[RPBE on rescaled r2SCAN geometries] Ru (P63/mmc, #194), freestanding 0.64 nm (0001) film, 3-atomic-layer slab, ordered Cl adsorption on the top side at a coverage of 7.9 × 10¹⁴ atoms/cm²: N(E_F) per atom of the conductor = 0.850 states/(eV atom)
[PBEsol] L21 Cu2HfAl (remark: not checked against measurements): EPC constant λ = 0.331, transport EPC constant λ_tr = 0.380, logarithmic average phonon frequency ω_log = 12.0 meV
[rev-vdW-DF2] surface reaction Mo(NH2)I(ads) → MoI(ads) + NH2(ads) on Mo/N-terminated β-Mo2N(001) (remark: this method puts whole depositions too far uphill; the program warned about an electronic state): ΔE_rxn (species adsorbed separately) = 0.72 eV
[RPBE + harmonic transition-state theory on rescaled r2SCAN geometries and vibrations] TaC (Fm-3m, #225), F interstitial migration, at rest F takes a site of C and pushes that atom out, under 1 bar of F2, as if the solution stayed dilute and no compound formed (remark: not checked against measurements; one saddle of the network is mostly a move of host atoms, with an assumed prefactor): base-10 logarithm of the permeability in atoms per meter per second at 100 °C = -40.5, base-10 logarithm of the permeability in atoms per meter per second at 400 °C = -14.6, base-10 logarithm of the permeability in atoms per meter per second at 800 °C = -2.5
[PBE0-D3(BJ)//ωB97X-D3(BJ)] reactant complex of the gas-phase oxidative addition Rh(MeCp) + HI → RhH(MeCp)I, on the triplet surface (remark: not checked against measurements): ΔH(298 K) relative to separated reactants = -85.0 kJ mol⁻¹
[r2SCAN] a-InGaZnO4 cooled at a rate of 270 × 10¹² K/s, In atom (bonded to 6 O; 3.04 Å from the defect) at interstitial H (charge -1; as H on metal; nearest metals Ga at 1.6 Å, Zn at 3.0 Å, In at 3.0 Å, Zn at 3.1 Å and Ga at 3.2 Å) (remark: such values missed their lab check, which had only other elements; a learned potential made the glass; usually not the lowest form at this charge; includes a lasting rearrangement of the glass): ¹¹⁵In quadrupolar coupling constant C_Q = 159 MHz, asymmetry parameter of the nuclear quadrupole interaction = 0.42
[PBEsol + a Boltzmann size-effect model] theta-CuGa2, Fuchs–Sondheimer p = 0, no grain-boundary scattering, averaged over orientations (remark: not checked against measurements; its bulk resistivity comes from a calculation that missed its lab check): 295 K resistivity of a 5 nm-thick film = 16.4 uOhm cm, 295 K resistivity of a 10 nm-thick film = 11.9 uOhm cm, 295 K resistivity of a 20 nm-thick film = 9.44 uOhm cm, 295 K resistivity of a 50 nm-thick film = 7.93 uOhm cm
[HSE06] Ge-I, (V_Ge + F_i) complex, overall spin moment 0 μB when the defect charge is +1, 1 μB when it is 0 (remark: the carrier changes its orbital on the way; such barriers missed their lab check, and real ones can be far lower): Marcus barrier for electron capture in charge state +1 = 0.53 eV, classical h⁺ capture barrier (CCD curve crossing, q_initial = 0) = 0.02 eV, Marcus barrier height for hole trapping at the defect with charge 0 = 0.01 eV
[harmonic transition-state theory on rev-vdW-DF2] *CH3CH2C → *CH3CHC + *H on the Co/Si-terminated CoSi(100) facet (remark: this method missed its lab check on barriers): log10 k_fwd (s⁻¹) at 200 °C = 6.4, log10 k_fwd (s⁻¹) at 300 °C = 7.6, log10 k_fwd (s⁻¹) at 400 °C = 8.4, log10(k_rev/s⁻¹) at 300 °C, per site at unit coverages = 9.4
[ωB97M-V//ωB97X-D3(BJ)] gaseous Ru(C4H6)⁻, doublet, anion of: (butadiene)ruthenium: electronic energy of the quartet relative to the doublet = 0.21 eV
[HSE06-D3(BJ)//r2SCAN+rVV10] amorphous Si3N4 with 4.3 NH2 and 4.3 NH per nm², reaction N-H* + CoCp2 → N-Co(C5H5)* + CpH (CoCp2 = bis(cyclopentadienyl)cobalt), 1.16 nm² cell (remark: not checked against measurements; its edge-sharing tetrahedra may be unusually reactive; one patch of a glass that a learned potential made; the slab has a lower form): energy of the adsorbed products relative to the separated reactants = -0.13 eV, reaction energy from the separated reactants to the separated products, with the surface annealed = 0.51 eV
[DD-PBE0] oxygen vacancy in amorphous indium–gallium–zinc oxide (In:Ga:Zn atomic ratio 4:2:3), averaged over samples, Fermi level at E_C, chemical potential from ½O2 (remark: a learned potential made the glass; not checked against measurements): formation plus migration energy for long-range diffusion, from the lowest-energy site, charge state +2 = 4.08 eV
[HISS] H_i close to the Si(001)–Si4O5N2 boundary, 4.3 Å into the amorphous Si4O5N2 from interface 1, bonded to 1 N at charge +1, bonded to 1 Si at charge -1, Fermi level at the VBM of Si, against H2 molecules (remark: one site in one model; not checked against measurements): ΔE_f, charge state +1 = 0.47 eV, ΔE_f, charge state 0 = 2.34 eV, ΔE_f, charge state -1 = 2.13 eV
[rev-vdW-DF2//r2SCAN+rVV10] Cl-terminated Si(001)-(2×1) except at the reaction site, reaction Cl* + H* → HCl(g) (recombinative desorption) at the two atoms of one dimer (Si-Cl and Ge-H), 2.36 nm² surface cell (remark: not checked against measurements): overall reaction energy, products separated = 2.31 eV, reaction energy with products still adsorbed = 1.69 eV, energy cost of desorbing the gaseous product from the surface = 0.62 eV
[r2SCAN-D4//ωB97X-D3(BJ)] O⁺ fragment ion production via e⁻ + CF3NO → CF3N + O⁺ + 2e⁻ in the gas phase, parent molecule: trifluoronitrosomethane: E_th (thermochemical, 0 K) = 18.54 eV
[ωB97X-D3(BJ)] gaseous LaCp⁻, doublet, anion of: (cyclopentadienyl)lanthanum: zero-point energy = 2.237 eV